r2SCAN gives CdPbHg6Se8 in Pm, no. 6 a cell volume per atom of 30.7 Å³/atom. HSE06 predicts that InGaAlSb3 in Cm (+3% uniaxial strain along [001]) has a maximum distance from Sb to its first-shell neighbors of 2.843 Å and a mean transverse normal strain of -0.904 %. PBE0 predicts that InBiSb2S3Te3 in Cm (Cm order with 100% unlike pairs) has a calculated electronic band gap of 1.46 eV. r2SCAN predicts that CaLaY2Te4 in P2/m, no. 10 ([001] axis strained uniaxially by -0.8%) has a maximum distance from Y to its first-shell neighbors of 3.128 Å and a mean transverse normal strain of 0.286 %. HISS gives Be8HfTa3 in Fmmm a cell volume per atom of 11.6 Å³/atom. HSE06 predicts that Cd2Zn4S2TeSe3 in Cm, no. 8 ([001] axis strained uniaxially by +2%) has a calculated electronic band gap of 1.66 eV. PET-OMat-S (machine-learned potential) predicts that HfNbMnFe in F-43m, no. 216 (remark: without LO-TO splitting) has a highest Γ-point phonon frequency of 241 1/cm. HSE06 gives LaAg2O4 in I41/a, no. 88 a calculated electronic band gap of 0.00 eV. B1WC gives Cs2LiYI6 in Fm-3m (-1% uniaxial strain along [110]) a calculated electronic band gap of 3.96 eV. TPSS predicts that ZrO2 in C2/m, no. 12 (remark: doubtful: it includes the strain energy of another functional's geometry) has a heat of formation of -3.44 eV atom⁻¹. Experimentally, ZrO2 (phase not stated) has a formation enthalpy of -1095 kJ/mol (298 K). HSE06 predicts that Al3NiRh in P3m1, no. 156 has a lowest Γ-point phonon frequency excluding acoustic modes (imaginary reported as negative) of 193.0 1/cm. HSE06 predicts that Zn3SnHg2S6 in P1, no. 1 ([100] axis strained uniaxially by -2.4%) has a calculated electronic band gap of 1.23 eV.